DFT results

- γ-MoC in P6̄m2, (112̄0) surface plane, t_film = 4.4 Å: DFT-r2SCAN γ_surf 3.6 J m⁻²